Computed values

(01-12)-oriented Mg2SI2 surface in P-3m1 by r²SCAN+rVV10 → surface formation energy 0.24 J m⁻²
LiHoS2 in R-3m, (0001) surface, another cut by r2SCAN (remark: may be polar) → surface formation energy 1.36 J m⁻²